Calculated properties

Ba2IrPdIn4 in Amm2, no. 38 | PET-OMat-S (machine-learned potential) | arithmetic mean of the Voigt and Reuss shear moduli 15.91 GPa | VRH Young's modulus 42.46 GPa | Poisson's ratio (Voigt–Reuss–Hill average) 0.334 | polycrystalline P-wave velocity 2.864 km s⁻¹ | transverse sound velocity vt of the polycrystalline aggregate 1.429 km s⁻¹ | Debye temperature from elastic constants 158.2 K
LaTaP2 in R-3m, no. 166 | PET-MAD-S 1.6 (machine-learned potential) | arithmetic mean of the Voigt and Reuss shear moduli 68.34 GPa | VRH Young's modulus 171.4 GPa | stiffness matrix element C11 202.1 GPa | stiffness matrix element C12 55.85 GPa | stiffness matrix element C13 86.73 GPa | stiffness matrix element C33 181.7 GPa
Mn4Pd4Pt5 in I4/m, no. 87 | PET-OMat-S (machine-learned potential) | arithmetic mean of the Voigt and Reuss shear moduli 57.06 GPa | VRH Young's modulus 152.9 GPa | stiffness matrix element C11 208.0 GPa | stiffness matrix element C12 133.3 GPa | stiffness matrix element C13 135.5 GPa | stiffness matrix element C33 208.7 GPa
TiSiO4 in Cmmm, no. 65 | SevenNet-l3i5 (machine-learned potential) | arithmetic mean of the Voigt and Reuss shear moduli 134.2 GPa | VRH Young's modulus 335.3 GPa | Poisson's ratio (Voigt–Reuss–Hill average) 0.249 | polycrystalline P-wave velocity 9.835 km s⁻¹ | transverse sound velocity vt of the polycrystalline aggregate 5.688 km s⁻¹ | Debye temperature from elastic constants 892.8 K
SrAgAs in I4_1md, no. 109 | r²SCAN | arithmetic mean of the Voigt and Reuss shear moduli 25.47 GPa | VRH Young's modulus 66.36 GPa | relative energy vs. the P-6m2 polymorph 19.33 meV/atom | Poisson's ratio (Voigt–Reuss–Hill average) 0.303 | polycrystalline P-wave velocity 3.917 km s⁻¹ | transverse sound velocity vt of the polycrystalline aggregate 2.084 km s⁻¹
Ru4AgGa5 in P4/mmm, no. 123 | PET-MAD-S 1.6 (machine-learned potential) | arithmetic mean of the Voigt and Reuss shear moduli 68.82 GPa | VRH Young's modulus 179.8 GPa | stiffness matrix element C11 257.9 GPa | stiffness matrix element C12 116.4 GPa | stiffness matrix element C13 104.5 GPa | stiffness matrix element C33 227.7 GPa
Cd2Sn2HgTe5 in P-1, no. 2, P-1 order with 56% unlike pairs | PET-OMAD-S (machine-learned potential) | arithmetic mean of the Voigt and Reuss shear moduli 19.13 GPa | VRH Young's modulus 50.94 GPa | maximum zone-centre phonon frequency ω_max of the modelled cell 129.4 cm-1 | energy per atom referenced to the C2/m atomic arrangement 0.250 meV/atom | Poisson's ratio (Voigt–Reuss–Hill average) 0.331 | polycrystalline P-wave velocity 3.154 km s⁻¹
ScCu5 in F-43m, no. 216 | PET-MAD-S 1.6 (machine-learned potential) | arithmetic mean of the Voigt and Reuss shear moduli 54.00 GPa | VRH Young's modulus 139.9 GPa | stiffness matrix element C11 171.7 GPa | stiffness matrix element C12 85.06 GPa | stiffness matrix element C44 62.56 GPa | Poisson's ratio (Voigt–Reuss–Hill average) 0.295